4H-SiC(0001), with one H on each top Si atom, recoil ejection of H from the surface, kick along the outward normal to the H atom, which has 1 H-Si bond to the surface and is outermost, 0.98 nm² cell at 0 K by r²SCAN (remark: on a coarse k-mesh that may miss the band edges) => computed pre-recoil slab bandgap 3.14 eV
amorphous HfO$_2$ with fluorine, reconstructed, recoil ejection of HfF4 from the surface, kick along the outward normal to the group HfF4 as a whole with ligands that it shared with its neighbours, which has 2 Hf-O and 3 F-Hf bonds to the surface and whose Hf lies 1.90 Å below the highest atom, 1.19 nm² cell at 0 K by r²SCAN (remark: a learned potential made the glass; on a coarse k-mesh that may miss the band edges) => computed pre-recoil slab bandgap 4.32 eV
Si(110) surface capped with one H per outermost atom and then modified by adding HCl at an areal density of 3.2 nm⁻², recoil ejection of SiHCl2 from the surface, kick along the outward normal to the group SiHCl2 as a whole, which has 1 Si-Si bond to the surface and whose Si lies 1.43 Å below the highest atom, 1.25 nm² cell at 0 K by r²SCAN (remark: on a coarse k-mesh that may miss the band edges) => computed pre-recoil slab bandgap 2.14 eV
F,H-passivated GaN(10$\bar{1}$0) (1 F per outermost Ga, 1 H per outermost N), recoil ejection of NH from the surface, kick along the outward normal to the group NH as a whole, which has 3 N-Ga bonds to the surface and whose N lies 1.60 Å below the highest atom, 0.99 nm² cell at 0 K by r²SCAN (remark: on a coarse k-mesh that may miss the band edges) => computed pre-recoil slab bandgap 2.91 eV
initially clean Ge(100)-p(2×2) (asymmetric dimers) with 4.7 HCl/nm² added, recoil ejection of H from the surface, kick along the outward normal to the H atom, which has 1 H-Ge bond to the surface and lies 0.50 Å below the highest atom, 1.28 nm² cell at 0 K by r²SCAN (remark: on a coarse k-mesh that may miss the band edges) => computed pre-recoil slab bandgap 1.55 eV